The (010) surface of Pb3SeTe2 (space group No. 59) (12.7 Å thick film) was studied in DFT-LDA, where its electron affinity equals 3.85 eV. Within HSE, the (100) surface of ScSeS (space group No. 4) (7.4 Å thick film) (remark: doubtful: the cells may differ in a second way, such as a distortion that only some of them made, so their differences needn't come from the stated change) is found to have an electron affinity of 3.30 eV. The (11-20) surface of Ca2Au2AsSb (space group No. 156) (4.5 Å thick film) was studied in GGA-PBEsol, where its electron affinity equals 3.15 eV. Within r²SCAN, the (110) surface of BaMgH4 (space group Cmcm) (11.8 Å film) is found to have an electron affinity of 0.80 eV.